DFT results

1. Sr-substituted rocksalt CaO (8 Sr_Ca per 16-f.u. cell), one special quasirandom structure, stress-free, space group P1: r2SCAN+rVV10 (remark: not checked against measurements) average Sr–ligand bond length 2.518 Å, minimum Sr bond distance d_min 2.463 Å, effective coordination number of Sr 6, maximum displacement of strontium atoms from their ideal sites 0.04 Å, average Ca–ligand bond length 2.447 Å, minimum Ca bond distance d_min 2.385 Å
2. perovskite cell of 8 SrTiO₃ units with 4 of its strontium atoms replaced by barium, one quasi-random cell, (110) film at -2% biaxial strain, space group Ama2: r2SCAN+rVV10 (remark: not checked against measurements; for one orientation of the dopants) average Sr–ligand bond length 2.737 Å, minimum Sr bond distance d_min 2.679 Å, effective coordination number of Sr 11.8, maximum displacement of strontium atoms from their ideal sites 0.10 Å, average Ba–ligand bond length 2.788 Å, minimum Ba bond distance d_min 2.733 Å
3. Ruddlesden-Popper-type Sr₅Ti₄O₁₃ with lead substituting for 2 of the strontium atoms in 2 formula units, lowest-energy configuration found, relaxed to zero stress, space group P1̄: r2SCAN+rVV10 (remark: not checked against measurements) average Sr–ligand bond length 2.723 Å, minimum Sr bond distance d_min 2.530 Å, effective coordination number of Sr 10.8, maximum displacement of strontium atoms from their ideal sites 0.07 Å, average Pb–ligand bond length 2.550 Å, minimum Pb bond distance d_min 2.363 Å